Calculated properties

CuPt-ordered InGaP2, (10-10) in-plane biaxial strain of -2.4% by RPBE => calculated min. direct gap 0.685 eV; vs experiment: unstrained InGaP2 (CuPt-ordered, R3m): band gap = 1.8 eV (298 K, spontaneously ordered sample, approximate value)
wurtzite MgTe, 1 GPa by GW (G0W0@PBE) => calculated min. direct gap 3.855 eV; vs experiment: MgTe (β, wurtzite, P63mc) at ambient pressure: band gap = 3.49 eV (direct)
beta-Si3N4, initial structure: P63/m by DFT-PBE => calculated min. direct gap 4.446 eV; vs experiment: Si3N4 (γ, spinel, Fd-3m): band gap = 5.05 eV
Ba3Ti2PbO9 (space group Amm2) by HSEsol => calculated min. direct gap 2.811 eV
MgSnGe2O4 (space group I4mm) by DFT (LDA) => calculated min. direct gap 1.550 eV
Al8P2As3Sb3 (space group P3m1), +2.4% uniaxial strain along [0001], other dimensions held by DFT-PBE => calculated min. direct gap 0.194 eV
cristobalite-like BPO4, ε_[100] = +0.5%, uniaxial by GW (G0W0@PBEsol) => calculated min. direct gap 10.81 eV
SiGe (space group P63mc), +1.5% shear strain between [11-20] and [1-100] by PBE0@PBE => calculated min. direct gap 1.455 eV